Computed values

Fe7Co8Sn (space group Pm-3m) / DFT (r2SCAN) / largest atomic moment: 3.14 μB / magnetisation: 2.14 T / size of the spin polarisation at Fermi level: 9 % / lead of parallel spins over the best other order: 310 meV per magnetic atom
PtP2S6 (space group C2/m) / rev-vdW-DF2 / formation energy: -0.2 eV per atom
SrLa3Mn3AlSi4B12 (space group P1) / DFT (r2SCAN) / largest atomic moment: 3.54 μB / magnetisation: 0.00 T / size of the spin polarisation at Fermi level: 0.00 % / lead of parallel spins over the best other order: -95 meV per magnetic atom
Y2IrSe5 (space group C2/m) / r2SCAN+rVV10 / calculated least direct gap: 0.73 eV
K₄GeO₃(NH₂)₂ (space group No. 14) / G0W0 from r2SCAN, before the exciton / calculated band gap by G0W0, before the exciton: 5.41 eV
MnNi₂Bi (space group No. 123) / r2SCAN+rVV10 / net magnetic moment: 0.0 μB per atom
Ca₄Nd₄Cu₃Al₂O₁₆ (space group No. 139) / hybrid DFT (HSE06) (remark: 4f levels left out) / calculated least direct gap: 2.69 eV
CoCu₂GeAs₃ (space group No. 2) / r2SCAN+rVV10 / formation energy: -0.1 eV per atom